Task: estimate the harmonic transition-state theory on RPBE//rev-vdW-DF2 result for the reaction CNH* → NH* + C* on Mo/Si-terminated tetragonal MoSi2(110).
Answer: log10 k$_f$(200 °C) in s⁻¹ -0.1, log10 k$_f$(300 °C) in s⁻¹ 2.2, log10 k$_f$(400 °C) in s⁻¹ 3.9 and log10 of the reverse rate coefficient in s⁻¹ per surface site at 300 °C, for unit coverages of the reacting species -6.2

Task: estimate the r2SCAN+rVV10 result for the band of the Si-O stretch of OH bonded to Si (mixed with the bend of OH bonded to Si; motion of the slab's own bonds; 3 modes per cell) at the reacting site before the step O-H* + SiPh(OMe)3 → O-SiPh(OMe)2* + MeOH on hydroxylated α-cristobalite SiO$_2$(101) (single silanols, 4.9 OH/nm²) (simulation cell of 1.6 nm²).
Answer: average length of the stretching bonds 1.630 Å, Cartesian spring constant between the bonded atoms along the internuclear axis 26.3 eV/Å² and contrib. of named motion to band 52 %

Task: estimate the r²SCAN result for Ti substituting Al at the metastable Σ5 (310)[001] symmetrical tilt grain boundary of θ-CuAl$_2$ (1 solute atom per 0.91 nm²) (remark: not checked against measurements).
Answer: E$_{seg}$,min (from a substitutional site in bulk CuAl$_2$, negative if bound) -0.79 eV

Task: estimate the PBEsol + defect scattering theory result for a magnesium atom occupying a zirconium lattice site in Al$_3$Zr (space group I4/mmm, no. 139) (D0_23 structure) (remark: not checked against measurements).
Answer: isotropic average of the dilute-limit defect resistivity per at.% 32.7 μΩ cm per at.%

Q: What does r2SCAN+rVV10 give for a free-standing TiO$_2$(110) thin film (rutile, P42/mnm, 4 cation layers) (2×1 supercell, 1 H$_2$O adsorbed on each surface per 38 Å² cell) (remark: not checked against measurements)?
A: The surface stress f along the 5.90 Å cell axis (f > 0 for tension) is 1.23 N/m, the surface stress perpendicular to the 5.90 Å cell edge (tensile positive) is 1.93 N/m and the surface shear stress magnitude along the 5.90 Å cell vector is 0.02 N/m.

Q: What does LAK on r2SCAN geometries give for an O atom (bonded to 2 Ga and 1 Zn; 2.69 Å from the defect) at an O vacancy holding one H (charge -1; as H on metal; the missing O was bonded to 1 In, 2 Ga and 1 Zn; nearest metals Zn at 1.6 Å, In at 2.0 Å, Ga at 2.3 Å, In at 3.2 Å and Ga at 3.4 Å) in amorphous InGaZnO4 of low density (5.24 g/cm³) (remark: such values missed their lab check; a learned potential made the glass; it may ionize in a larger cell; metals trap two of the electrons, and in HSE06 such forms are almost never as stable as charge +1)?
A: The ¹⁷O quadrupolar coupling constant C_Q is 4.37 MHz.

Task: estimate the r2SCAN+rVV10 result for a Pca2_1 HfO$_2$ (100) slab in vacuum (6 cation layers) (c-axis polarization, 1 H$_2$O added to each side of the slab, in-plane cell area 25 Å²) (remark: not checked against measurements).
Answer: average metal–oxygen bond distance for surface O bonded to 2 cations 1.99 Å, mean net Bader charge of surface O coordinated to 2 metal atoms -1.25 e, average metal–oxygen bond distance for surface O bonded to 3 cations 2.13 Å, mean net Bader charge of surface O coordinated to 3 metal atoms -1.35 e, avg. M–OH bond length (surface OH, bound to 2 cations) 2.14 Å and average Bader charge of surface OH bonded to 2 cations -0.67 e

Task: estimate the PBEsol result for the germanium-vacancy pair (Ge$_\text{Y}$–V$_\text{Y}$) in cubic Y$_2$O$_3$ (space group Ia-3, no. 206) (in the most stable geometry along its diffusion pathway) (remark: a rival form or path lies close; not checked against measurements).
Answer: V$_{rel}$ (q = -2, E$_F$ = VBM) -3.2 Å³ and charge-state -2 relaxation volume, Fermi level pinned to the conduction band edge -11.4 Å³